clean wurtzite ZnO(10-10), ordered monolayer of the carboxylic acid C12H24O2 (R-COOH → RCOO* + H*, R = undecyl, H* on a surface anion), 2-molecule cell, 3.98 molecules/nm²; rev-vdW-DF2; number of gauche defects in the chains 0 per cell; average number of molecule–surface bonds 1.5 per molecule; bond length ⟨r(O_mol–Zn_surf)⟩ 1.97 Å
bare NiAl(110) surface, ordered monolayer of the thiol C12H23F3S (R-SH → RS* + ½ H2, R = 12,12,12-trifluorododecyl), 1-molecule cell, 4.33 molecules/nm²; rev-vdW-DF2; number of gauche defects in the chains 0 per cell; average number of molecule–surface bonds 3 per molecule; bond length ⟨r(S_mol–Ni_surf)⟩ 2.26 Å; adsorbate–substrate bond distance r(S–Al) 2.73 Å
Ir(111) (clean surface), ordered monolayer of the carboxylic acid C12H25NO2 (R-COOH → RCOO* + ½ H2, R = 11-aminoundecyl), 1-molecule cell, 3.93 molecules/nm²; rev-vdW-DF2; number of gauche defects in the chains 0 per cell; average number of molecule–surface bonds 2 per molecule; bond length ⟨r(O_mol–Ir_surf)⟩ 2.11 Å
bare Rh(111), ordered monolayer of the carboxylic acid C7H5F9O2 (R-COOH → RCOO* + ½ H2, R = 1H,1H,2H,2H-perfluorohexyl), 2.68 molecules per nm², 1 per cell; rev-vdW-DF2; number of gauche defects in the chains 0 per cell; average number of molecule–surface bonds 2 per molecule; bond length ⟨r(O_mol–Rh_surf)⟩ 2.08 Å
Cu(100) (clean surface), ordered monolayer of the amine C10H6F17N (R-NH2 → RNH2*, R = 1H,1H,2H,2H-perfluorodecyl), 1-molecule cell, 2.25 molecules/nm²; rev-vdW-DF2; number of gauche defects in the chains 0 per cell; average number of molecule–surface bonds 1 per molecule; adsorbate–substrate bond distance r(N–Cu) 2.12 Å